When TiZnBr6 [R-3, rhombohedral] is calculated with r²SCAN, the mean atomic volume is 26.4 A^3/atom. We ran r2SCAN-L on MnAl2Pb [P63/mmc] (remark: doubtful: it includes the strain energy of another functional's geometry) and found that its E_form is 0.28 eV per atom. We ran GGA-PBEsol on Au2SiSe3 [Cc, monoclinic] and found that its mean atomic volume is 23.0 A^3/atom. When Hf2Co4MgZn [Amm2] is calculated with HSE, the E_form is -0.01 eV per atom.